LAK on r2SCAN geometries predicts that a Zn atom (bonded to 4 O; 2.81 Å from the defect) at interstitial H (charge +1; as a hydroxyl; nearest metals Zn at 2.3 Å, Ga at 2.4 Å, Zn at 2.8 Å, Zn at 2.9 Å and Zn at 3.1 Å) in low-density amorphous InGaZnO4 (5.53 g/cm³) (remark: such values missed their lab check; a learned potential made the glass) has a nuclear quadrupole coupling constant C_Q of ⁶⁷Zn of 14.2 MHz.
LAK on r2SCAN geometries predicts that a Zn atom (bonded to 4 O; 3.22 Å from the defect) at an O vacancy holding two H (charge 0; as two H on metals; the missing O was bonded to 3 In and 1 Zn; nearest metals Zn at 1.9 Å, In at 2.1 Å, In at 2.2 Å, In at 2.7 Å and Zn at 3.2 Å) in amorphous In-Zn oxide (In:Zn = 1:1) (remark: such values missed their lab check; a learned potential made the glass) has a nuclear quadrupole coupling constant C_Q of ⁶⁷Zn of 27.7 MHz.
HSE06 on r2SCAN geometries gives a Zn atom (with a share of the trapped electrons; neighbours O at 1.93, 2.01 and 2.13 Å; nearest metal Zn at 2.66 Å; 1.6 Å from the defect) at an O vacancy (charge 0; the missing O was bonded to 1 In and 3 Zn; nearest metals Zn at 1.6 Å, Zn at 1.7 Å, In at 2.2 Å, Zn at 2.6 Å and Zn at 3.1 Å) in amorphous In-Zn oxide (In:Zn = 1:5) (remark: such values missed their lab check; a learned potential made the glass) a nuclear quadrupole coupling constant C_Q of ⁶⁷Zn of -17.4 MHz and an electric field gradient asymmetry parameter of 0.69.
LAK on r2SCAN geometries gives a Zn atom (with a share of the trapped electrons; neighbours O at 1.88, 1.99 and 2.09 Å; nearest metal Zn at 2.49 Å; 1.83 Å from the defect) at an O vacancy (charge 0; the missing O was bonded to 1 Ga and 3 Zn; nearest metals Zn at 1.3 Å, Zn at 1.6 Å, Zn at 1.8 Å, Ga at 2.3 Å and Zn at 3.3 Å) in amorphous oxide of Ga and Zn in the atomic ratio 1:5 (remark: such values missed their lab check; a learned potential made the glass) a nuclear quadrupole coupling constant C_Q of ⁶⁷Zn of -14.6 MHz and an electric field gradient asymmetry parameter of 0.53.
LAK on r2SCAN geometries gives a Zn atom (bonded to 4 O; 2.69 Å from the defect) at an O vacancy holding two H (charge 0; as two H on metals; the missing O was bonded to 1 In and 3 Zn; nearest metals Zn at 1.9 Å, Zn at 2.1 Å, Zn at 2.2 Å, In at 2.3 Å and Zn at 3.0 Å) in amorphous In-Zn oxide (In:Zn = 1:3) (remark: such values missed their lab check; a learned potential made the glass) a nuclear quadrupole coupling constant C_Q of ⁶⁷Zn of -21.6 MHz.
r²SCAN predicts that a Zn atom (bonded to 4 O; 3.84 Å from the defect) at interstitial H (charge +1; as a hydroxyl; nearest metals Ga at 2.4 Å, Zn at 2.5 Å, Ga at 3.2 Å, In at 3.3 Å and In at 3.6 Å) in amorphous oxide with a metal composition of In:Ga:Zn = 1:1:2 (remark: such values missed their lab check; a learned potential made the glass) has a nuclear quadrupole coupling constant C_Q of ⁶⁷Zn of -22.7 MHz and an electric field gradient asymmetry parameter of 0.38.
HSE06 on r2SCAN geometries gives a Zn atom (bonded to 4 O; 3.41 Å from the defect) at an O vacancy holding one H (charge -1; as H on metal; the missing O was bonded to 1 Ga and 2 Zn; nearest metals Ga at 1.5 Å, Zn at 1.7 Å, Zn at 1.8 Å, Zn at 2.7 Å and Ga at 3.3 Å) in amorphous oxide with a metal composition of In:Ga:Zn = 1:3:6 (remark: such values missed their lab check; a learned potential made the glass; metals trap two of the electrons, and in HSE06 such forms are almost never as stable as charge +1) a nuclear quadrupole coupling constant C_Q of ⁶⁷Zn of -24.1 MHz.
r2SCAN with semicore states gives a Zn atom (bonded to 4 O at 1.92 to 2.06 Å) in amorphous In-Ga-Zn oxide (In:Ga:Zn = 1:1:4) (defect-free, quenched sample 4) (remark: such values missed their lab check; a learned potential made the glass) a nuclear quadrupole coupling constant C_Q of ⁶⁷Zn of -20.3 MHz.
LAK on r2SCAN geometries predicts that a Zn atom (bonded to 4 O; 3.52 Å from the defect) at an O vacancy (charge +2; the missing O was bonded to 1 In, 1 Ga and 2 Zn; nearest metals In at 2.2 Å, Zn at 2.6 Å, Zn at 2.8 Å, Ga at 2.9 Å and Zn at 3.0 Å) in amorphous oxide with a metal composition of In:Ga:Zn = 5:1:6 (remark: such values missed their lab check; a learned potential made the glass; the structure isn't a minimum in HSE06) has a nuclear quadrupole coupling constant C_Q of ⁶⁷Zn of 33.5 MHz.